Computed values

PBEsol on r2SCAN+rVV10 geometries gives a TiN(111)(N-terminated)/Hf0.5Zr0.5O2(001)/TiN(111)(N-terminated) supercell in short circuit, with Hf0.5Zr0.5O2 in the monoclinic P21/c phase (8 cation planes thick, ordered alloy, clamped to the polar phase's lattice, twofold axis a along the polar phase's long axis, rock-salt TiN strained to fit the film, abrupt single-domain model) (remark: not checked against measurements; an electrode reconstructed; an electrode reconstructed in the reference capacitor) an energy difference ΔE with respect to the equivalent polar-film capacitor of -19 meV per formula unit and an interface-and-field contribution to the energy relative to the polar capacitor of 0.29 J/m^2.